DFT results

compound	case	method	remark	distance between Sc and its nearest neighbor Te in the 0 charge state [Å]	Δr(Sc) from the lattice site, q = 0 [Å]
alpha-arsenic telluride	Sc_As, on the 4i site with 6 Te neighbours at a mean 2.87 Å	DD-RSH-CAM	this charge state isn't settled	2.85	0.13